RuO<sub>4</sub> (I-42m, tetragonal) (at 1.5 GPa) was studied in r2SCAN+D3(BJ), where its volume equals 13.8 Å³/atom.
Within DFT (PBEsol), Ti<sub>3</sub>SiGe<sub>4</sub> (Amm2, orthorhombic) (on the lattice of Sn3SiGe4) (remark: without LO-TO splitting) is found to have a highest zone-center phonon frequency of 315 cm-1.
Pd<sub>10</sub>ZnAg (C2/m, monoclinic) was studied in DFT (r2SCAN), where its volume equals 15.0 Å³/atom.
NiIn<sub>2</sub> (Fm-3m, cubic) (+2% biaxial strain in the (001) plane) was studied in BLYP, where its lowest optical phonon at the zone centre (negative if imaginary) equals 104.1 cm⁻¹.
ordered GeS<sub>0.5</sub>Se<sub>0.5</sub> (I4<sub>1</sub>/amd, tetragonal) was studied in DFT (PBEsol), where its volume equals 20.3 Å³/atom.
Within r2SCAN+rVV10, ordered CdSiP<sub>1.5</sub>Sb<sub>0.5</sub> (C2, monoclinic) is found to have a hole mass (harmonic mean over directions) of 0.216 m_e.
Within DFT (r2SCAN), NbW4Mo (P-1) is found to have a density of states within about 0.4 eV of the Fermi level of 0.391 states/eV per atom.
Within MN12-SX, Ir<sub>5</sub>Al<sub>3</sub> (Cmmm, orthorhombic) is found to have a density of states within about 0.2 eV of the Fermi level of 0.336 states/eV per atom.
CuZnIn (F-43m, cubic) was studied in PET-OMAD-S (machine-learned potential), where its lowest optical phonon at the zone centre (negative if imaginary) equals 127.2 cm⁻¹.
Within PET-OMat-S (machine-learned potential), Sc<sub>4</sub>BiSb<sub>3</sub>Te<sub>4</sub> (I4mm, tetragonal) (on the lattice of Sc4BiSb3Se4) is found to have a lowest optical phonon at the zone centre (negative if imaginary) of 52.80 cm⁻¹.
Within DFT (r2SCAN), Hf<sub>4</sub>AsGaN<sub>2</sub> (P-6m2, hexagonal) is found to have a density of states within about 0.2 eV of the Fermi level of 0.305 states/eV per atom.
Within DFT (r2SCAN), In<sub>6</sub>N<sub>3</sub>PAs<sub>2</sub> (P31m, trigonal) (at 6 GPa) (remark: without LO-TO splitting) is found to have a highest zone-center phonon frequency of 530 cm-1.